First-principles data

Q: What does r²SCAN give for SrLa3Co8P8 (P4/mmm)?
A: The average Bader charge of Sr is 1.42 e, the average Bader charge of La is 1.55 e, the average Bader charge of Co is 0.10 e and the average Bader charge of P is -0.85 e.

Task: estimate the r²SCAN result for ScRh₂PtB (P4/mmm, #123).
Answer: theoretical band gap 0.00 eV

Task: estimate the r²SCAN result for PdAgAl2 (P4/mmm).
Answer: unscreened plasma frequency 7.40 eV, rms Fermi velocity ⟨v_F²⟩^(1/2) 12.6 ×10⁵ m/s, ρλ 11.6 ×10⁻¹⁶ Ω m², plasma frequency along the direction where it is lowest 6.98 eV, ħω_p (max) 7.60 eV and ρλ product along the best axis 11.0 ×10⁻¹⁶ Ω m²

Task: estimate the r2SCAN+rVV10 result for RbNpI₄ (P1̄, #2).
Answer: magnetic moment per atom 0.67 μB per atom

Q: What does r2SCAN+U give for LaZnNiFeO₆ (Cm, #8)?
A: The Fe-site Vzz is 0.40 ×10²¹ V/m² and the ηQ(Fe) is 0.58.

Q: What does r2SCAN+rVV10 give for IrIn₄S₂ (C2/m, #12)?
A: The 5d orbital population per Ir atom (occupied states) is 8.2, the centroid of the occupied Ir 5d PDOS (EF = 0) is -2.28 eV, the 5s orbital population per In atom (occupied states) is 1.2, the centroid of the occupied In 5s PDOS (EF = 0) is -5.19 eV, the 5p orbital population per In atom (occupied states) is 1.6 and the 3p orbital population per S atom (occupied states) is 4.6.

Task: estimate the r2SCAN+rVV10 result for ordered Sn₀.₈Ge₀.₂Te₀.₈Se₀.₂ (R3m, #160).
Answer: electron DOS mass mde 0.75 m_0, conduction band effective density of states Nc at 300 K 1.6e+19 cm⁻³, CB1–CB2 separation 0.26 eV, effective mass (holes) 0.34 m_0, m*_DOS,h 0.58 m_0 and Nv at 300 K 1.1e+19 cm⁻³

Q: What does r²SCAN give for Rb₂Tl₃PuO₆ (C2/m, #12)?
A: The electron DOS mass mde is 1.8 m_0, the conduction band effective density of states Nc at 300 K is 5.9e+19 cm⁻³, the gap to the next-higher conduction band in the same spin channel is 0.03 eV, the energy offset to the CBM of the other spin channel is 0.13 eV, the effective mass (holes) is 1.2 m_0 and the m*_DOS,h is 1.2 m_0.

Q: What does r²SCAN give for V₆WRu (Amm2, #38)?
A: The unscreened plasma frequency is 5.50 eV, the rms Fermi velocity ⟨v_F²⟩^(1/2) is 3.93 ×10⁵ m/s, the ρλ is 7.28 ×10⁻¹⁶ Ω m², the plasma frequency along the direction where it is lowest is 4.99 eV, the ħω_p (max) is 6.30 eV and the ρλ product along the best axis is 5.83 ×10⁻¹⁶ Ω m².

Q: What does r²SCAN give for NbPd4Pt2 (P1)?
A: The formation energy per atom is -0.33 eV atom⁻¹.

Q: What does r²SCAN give for FeCoPt₆ (P4/mmm, #123) (remark: metallic, and in good metals electrons carry most of the heat)?
A: The K/G is 2.65, the longitudinal speed of sound is 4.50 km s⁻¹, the transverse sound velocity is 2.25 km s⁻¹, the mean sound velocity vm is 2.53 km s⁻¹, the T_Debye is 308 K and the κph,min is 0.84 W/(m·K).

Task: estimate the r²SCAN result for Y₄IrSe₂S (Imma, #74).
Answer: unscreened Drude plasma energy 2.90 eV, lowest of the three principal unscreened plasma energies 2.73 eV, ħω of the lowest plasmon 15.98 eV, solar absorptance αs (opaque) 60 %, light transmittance τv of a 10 nm layer 61 % and spectral width of the indefinite-permittivity range 0.00 eV